Compound, Space group, Functional, Result
magnesium dititanate (MgTi2O5), P2_1, r2SCAN+SOC, magnitude of the valence-band spin splitting 0.00 meV; conduction-band spin splitting 0.00 meV
sodium lead actinium selenide NaPb2AcSe4, I4/mmm, r2SCAN+SOC, magnitude of the valence-band spin splitting 0.00 meV; k-linear spin-splitting coefficient of the valence band 0.00 eV Å; conduction-band spin splitting 0.00 meV; spin-splitting parameter α of the conduction band 0.00 eV Å
Rb3InBi2, Ibam, r2SCAN+SOC, magnitude of the valence-band spin splitting 0.00 meV; k-linear spin-splitting coefficient of the valence band 0.00 eV Å; conduction-band spin splitting 0.00 meV; spin-splitting parameter α of the conduction band 0.00 eV Å
SrPb2(BO3)2, P-3, r2SCAN+SOC, magnitude of the valence-band spin splitting 0.00 meV; k-linear spin-splitting coefficient of the valence band 0.00 eV Å; conduction-band spin splitting 0.00 meV; spin-splitting parameter α of the conduction band 0.00 eV Å
silver gold indium bromide Ag2AuInBr6, R3, r2SCAN+SOC, magnitude of the valence-band spin splitting 0.00 meV; conduction-band spin splitting 0.00 meV
In2AlN3, Cmc21, r2SCAN+SOC, magnitude of the valence-band spin splitting 0.00 meV; conduction-band spin splitting 0.00 meV
lanthanum lutetium sulfide LaLuS3, Cmcm, r2SCAN+SOC, magnitude of the valence-band spin splitting 0.00 meV; k-linear spin-splitting coefficient of the valence band 0.00 eV Å; conduction-band spin splitting 0.00 meV; spin-splitting parameter α of the conduction band 0.00 eV Å
Ca3GeS4, Pmm2, r2SCAN+SOC, magnitude of the valence-band spin splitting 9 meV; k-linear spin-splitting coefficient of the valence band 0.14 eV Å; conduction-band spin splitting 51 meV; spin-splitting parameter α of the conduction band 0.57 eV Å
thallium(I) triiodide (TlI3), R-3m, r2SCAN+SOC, magnitude of the valence-band spin splitting 0.00 meV; k-linear spin-splitting coefficient of the valence band 0.00 eV Å; conduction-band spin splitting 0.00 meV; spin-splitting parameter α of the conduction band 0.00 eV Å
calcium yttrium bismuth selenide CaYBiSe4, P2/m, r2SCAN+SOC, magnitude of the valence-band spin splitting 0.00 meV; k-linear spin-splitting coefficient of the valence band 0.00 eV Å; conduction-band spin splitting 0.00 meV; spin-splitting parameter α of the conduction band 0.00 eV Å
C6H6N2O2S, P2_1/c, r2SCAN+SOC, magnitude of the valence-band spin splitting 0.00 meV; k-linear spin-splitting coefficient of the valence band 0.00 eV Å; conduction-band spin splitting 0.00 meV; spin-splitting parameter α of the conduction band 0.00 eV Å
Cs2OsO2Cl4, I4/mmm, r2SCAN+SOC, magnitude of the valence-band spin splitting 0.00 meV; k-linear spin-splitting coefficient of the valence band 0.00 eV Å; conduction-band spin splitting 0.00 meV; spin-splitting parameter α of the conduction band 0.00 eV Å
TlCeS2Cl, P2_1/m, r2SCAN+SOC, magnitude of the valence-band spin splitting 0.00 meV; k-linear spin-splitting coefficient of the valence band 0.00 eV Å; conduction-band spin splitting 0.00 meV; spin-splitting parameter α of the conduction band 0.00 eV Å
ammonium tetrafluoroaluminate (NH4AlF4), P4_2/mbc, r2SCAN+SOC, magnitude of the valence-band spin splitting 0.00 meV; k-linear spin-splitting coefficient of the valence band 0.00 eV Å; conduction-band spin splitting 0.00 meV; spin-splitting parameter α of the conduction band 0.00 eV Å
Hf2ON2, P1, r2SCAN+SOC, magnitude of the valence-band spin splitting 8 meV; k-linear spin-splitting coefficient of the valence band 0.13 eV Å; conduction-band spin splitting 0.00 meV
KHgAsCl6, P312, r2SCAN+SOC, magnitude of the valence-band spin splitting 0.00 meV; conduction-band spin splitting 0.00 meV
Sr6As2PN, P2_1/c, r2SCAN+SOC, magnitude of the valence-band spin splitting 0.00 meV; k-linear spin-splitting coefficient of the valence band 0.00 eV Å; conduction-band spin splitting 0.00 meV; spin-splitting parameter α of the conduction band 0.00 eV Å
BaSn4(PO4)6, R-3, r2SCAN+SOC, magnitude of the valence-band spin splitting 0.00 meV; k-linear spin-splitting coefficient of the valence band 0.00 eV Å; conduction-band spin splitting 0.00 meV; spin-splitting parameter α of the conduction band 0.00 eV Å
Zn5Te4Se, P3m1, r2SCAN+SOC, magnitude of the valence-band spin splitting 0.00 meV; conduction-band spin splitting 0.00 meV; spin-splitting parameter α of the conduction band 0.08 eV Å
cadmium tin arsenide Cd2SnAs4, Pnma, r2SCAN+SOC, magnitude of the valence-band spin splitting 0.00 meV; k-linear spin-splitting coefficient of the valence band 0.00 eV Å; conduction-band spin splitting 0.00 meV; spin-splitting parameter α of the conduction band 0.00 eV Å
barium phosphide Ba5P4, Cmce, r2SCAN+SOC, magnitude of the valence-band spin splitting 0.00 meV; k-linear spin-splitting coefficient of the valence band 0.00 eV Å; conduction-band spin splitting 0.00 meV; spin-splitting parameter α of the conduction band 0.00 eV Å
Fr2PbF6, P-3m1, r2SCAN+SOC, magnitude of the valence-band spin splitting 0.00 meV; k-linear spin-splitting coefficient of the valence band 0.00 eV Å; conduction-band spin splitting 0.00 meV; spin-splitting parameter α of the conduction band 0.00 eV Å
gallium aluminum telluride Ga2AlTe3, C2/m, r2SCAN+SOC, magnitude of the valence-band spin splitting 0.00 meV; k-linear spin-splitting coefficient of the valence band 0.00 eV Å; conduction-band spin splitting 0.00 meV; spin-splitting parameter α of the conduction band 0.00 eV Å
thallium bismuth protactinium oxide Tl3BiPa2O9, P-3m1, r2SCAN+SOC, magnitude of the valence-band spin splitting 0.00 meV; k-linear spin-splitting coefficient of the valence band 0.00 eV Å; conduction-band spin splitting 0.00 meV; spin-splitting parameter α of the conduction band 0.00 eV Å